{"formula": "single Cu adatom on Ru(0001) covered by one pseudomorphic Rh layer", "xc": "r2SCAN+rVV10", "remark": "not checked against measurements; the added element's arrangement is assumed", "hopping diffusion barrier in the easiest direction [eV]": 0.105}
{"formula": "W(CO)6 on a-Si3N4 with 4.3 NH2 and 4.3 NH per nm²", "case": "coverage 0.86 per nm², reacted: 1 of its C on 1 N, 1 of its O on 1 Si, inserted into a surface bond, and in the surface 1 Si-N bond opened", "xc": "r2SCAN+rVV10", "remark": "not checked against measurements; one small patch, and a learned potential made the glass; the surface is metastable, as it has a lower form; other products may be lower", "reactive adsorption energy from the gas (negative if exothermic) [eV]": -1.20}
{"formula": "gaseous PMe2(OtBu)⁺", "case": "doublet, cation of: (tert-butoxy)dimethylphosphine", "xc": "ωB97X-D3(BJ)", "zero-point energy [eV]": 5.533}
{"formula": "Rh(C2H4)2(acac) adsorbed on Rh(211)", "case": "acac: acetylacetonate", "xc": "optB88-vdW//rev-vdW-DF2", "remark": "the same calculation in rev-vdW-DF2 missed its lab check on binding energies", "harmonic free energy of adsorption at 10 Pa (200 °C) [eV]": -1.29, "harmonic free energy of adsorption at 10 Pa (300 °C) [eV]": -0.97, "harmonic free energy of adsorption at 10 Pa (400 °C) [eV]": -0.66}
{"formula": "S replacing Al at the (211) twin in θ CuAl2", "case": "solute coverage of one atom per 0.74 nm²", "xc": "PBEsol", "remark": "not checked against measurements; the solute relaxes over 1 Å off that site", "segregation energy from a substitutional site in bulk CuAl2 (negative if bound) (most stable site) [eV]": -0.34}
{"formula": "water-solvated Y(OH)2(H2O)-OY(OH)2(H2O)", "case": "before any attack on the bond shown by the dash, its lowest tautomer has a proton moved", "xc": "B3LYP-D4/C-PCM", "Y-O distance (bond to the leaving group) [Å]": 2.226}
{"formula": "an adatom of W on free-standing monolayer 2H-MoTe2", "xc": "HSE06", "remark": "the same atoms are lower as another defect; not checked against measurements", "formation energy when neutral (from bcc W) [eV]": 6.58}
{"formula": "Hf(OMe)4 adsorbed on bare RuO2(110)", "case": "molecularly adsorbed at 0.85 per nm²", "xc": "r2SCAN+rVV10", "remark": "the slab's magnetism is unchecked; the slab's magnetism is probably much exaggerated", "shortest bond from adsorbate Hf to surface O [Å]": 2.23, "shortest bond from adsorbate O to surface Ru [Å]": 2.01, "largest change in Hf-O bond length on adsorption [Å]": 0.293, "largest change in C-O bond length on adsorption [Å]": 0.026, "largest change in C-H bond length on adsorption [Å]": 0.011}
{"formula": "amorphous ZrF4", "case": "top Zr atom (originally bonded to 6 F) carrying 1 acac (the surface has 1 F fewer), 1.39 nm² cell", "xc": "r2SCAN+rVV10", "remark": "one site of one small amorphous model", "Bader charge of the Zr atom [e]": 2.86, "total Bader charge of the ligands [e]": -0.52, "outward displacement of the Zr atom [Å]": -0.03, "length of the Zr atom's shortest bond to the surface [Å]": 2.07, "number of the Zr atom's remaining bonds to the surface": 5}
{"formula": "bare Si(100) slab with p(2×2) dimer buckling", "case": "C atom (in C2H5S; bonded to 2 H, C and S) of reacted EtSH (split into C2H5S (on Si) and H (on Si)), adsorbate coverage of 0.85 per nm²", "xc": "r2SCAN ΔSCF on r2SCAN+rVV10 geometries", "remark": "not checked against measurements; other products may be lower", "core-level C 1s binding-energy shift (relative to C bonded to 2 H, C and S in gaseous EtSH) [eV]": -1.35, "initial-state part of the C 1s shift (relative to C bonded to 2 H, C and S in gaseous EtSH) [eV]": 0.64, "final-state (screening) part of the C 1s shift (relative to C bonded to 2 H, C and S in gaseous EtSH) [eV]": -1.99}
{"formula": "amorphous In-Ga-Zn oxide (In:Ga:Zn = 4:1:1)", "case": "O atom (bonded to 2 In and 1 Ga; 1.77 Å from the defect) at interstitial H (charge +1; as a hydroxyl; nearest metals Ga at 2.4 Å, In at 2.6 Å, In at 2.6 Å, In at 2.9 Å and Ga at 3.2 Å)", "xc": "r2SCAN", "remark": "such values missed their lab check; a learned potential made the glass", "quadrupole coupling C_Q of ¹⁷O [MHz]": 3.53, "field-gradient asymmetry η": 0.75}
{"formula": "HfO2 in the antipolar Pbca structure with a cation-site Ce doping level of 6.25%", "case": "polar-phase (111) in-plane lattice, ε∥ = -3%, this phase in its lowest-energy epitaxial orientation, single quasirandom Hf30Ce2O64 supercell", "xc": "r2SCAN", "remark": "not checked against measurements", "calculated band gap (counting any defect levels) [eV]": 2.64}